r²SCAN run on δ-Y2Si2O7 (Pnma) finished: C44 = 105 GPa, C55 = 67.6 GPa, C66 = 72.4 GPa